According to DFT (r2SCAN), the Zr-Pd-Al compound ZrPd8Al2 [Immm, orthorhombic] has a nearest-neighbour Pd–Al distance of 2.53 Å and a nearest-neighbour Zr–Pd distance of 2.72 Å.
At the DFT (r2SCAN) level, ZrIr3B4 [P63/m] shows a B–B nearest-neighbor distance of 1.76 Å, a nearest-neighbour Ir–B distance of 2.15 Å and a nearest-neighbour Zr–B distance of 2.59 Å.
At the DFT (r2SCAN) level, lead copper fluoride (PbCuF4) [I4/mcm, tetragonal] shows a nearest-neighbour Cu–F distance of 1.89 Å and a nearest-neighbour Pb–F distance of 2.54 Å.
At the DFT (r2SCAN) level, La3PtGe3 [C2/m] shows a Ge–Ge nearest-neighbor distance of 2.51 Å, a nearest-neighbour Pt–Ge distance of 2.56 Å, a nearest-neighbour La–Pt distance of 3.08 Å and a nearest-neighbour La–Ge distance of 3.10 Å.